Pb2CdSeTe2 (Imm2), (010) surface, 6.2 Å film by r2SCAN+SOC -> electron affinity 3.86 eV
AsSeCl (P6_3mc), sheet, 2L by r2SCAN+D3(BJ) (remark: doubtful) -> electron affinity 6.40 eV
IrBiSe (P213), (001) surface, 6.3 Å film by r²SCAN -> electron affinity 4.30 eV
zinc metagermanate(001) surface (Pnma), slab thickness = 7.5 Å by HSEsol -> electron affinity 5.01 eV
CsHg2GaSe4 (I222), (001) surface, 9.1 Å film by HISS -> electron affinity 3.37 eV
ordered Cd0.2Zn0.8S0.2Se0.8(100) surface (I-4m2), slab thickness = 4.0 Å by LDA -> electron affinity 3.60 eV
W3Mo2S5Se5 (Cm), sheet, 2 layers by r2SCAN-L (remark: doubtful) -> electron affinity 3.83 eV
K2HgGeSe4 (I-42m), (100) surface, 11.9 Å film by vdW-DF3-opt1 -> electron affinity 4.02 eV
Ca2SiO4 (C2/c), (001) surface, 8.9 Å film by r²SCAN -> electron affinity 2.17 eV
SrMgH4 (Cmc21), (010) surface, 19.9 Å film by r2SCAN+rVV10 -> electron affinity 1.88 eV
ordered WS1.5Te0.5 (P2/m), sheet, 3L by rVV10 (remark: doubtful) -> electron affinity 3.67 eV
ordered In0.5Al0.5Se(11-20) surface (R3m), slab thickness = 7.4 Å by HISS -> electron affinity 4.52 eV
K5HBr4(100) surface (I4/mmm), slab thickness = 9.2 Å by r²SCAN -> electron affinity 1.11 eV
Pb5CdS6(010) surface (C2/m), slab thickness = 12.3 Å by HSE -> electron affinity 2.95 eV
MgIn4Ga4(001) surface (I4/mmm), slab thickness = 4.7 Å by HSE (remark: doubtful) -> electron affinity 4.06 eV
AgInP2Se6 (P-31c), sheet, 1 layer thick by rVV10 -> electron affinity 4.74 eV